Calculated properties

alpha-cristobalite SiO2 (101) surface carrying 4.9 × 10¹⁴ single silanols/cm², band of the umbrella of CH3 bonded to C (mixed with the wag of CH2 bonded to C and O; 3 modes per cell) at the reacting site after the step O-H* + Hf(OEt)4 → O-Hf(OEt)3* + EtOH, 1.6 nm² per periodic cell; DFT-PBEsol (remark: not checked against measurements; the product may have lower forms; rough, from few k-points); infrared intensity per cell, sum of the two in-plane polarizations 6.8 km/mol
gaseous Hf(OMe)4(OMe2), name: (dimethyl ether)tetramethoxohafnium; binary-encounter-Bethe (BEB) theory on Hartree-Fock orbitals with an ωB97M-V threshold (remark: not checked against measurements); Maxwellian EII rate coefficient at kT_e = 2 eV 5.9e-16 m³/s; Maxwellian EII rate coefficient at kT_e = 3 eV 4.7e-15 m³/s; Maxwellian EII rate coefficient at kT_e = 5 eV 3.2e-14 m³/s; Maxwellian EII rate coefficient at kT_e = 10 eV 1.8e-13 m³/s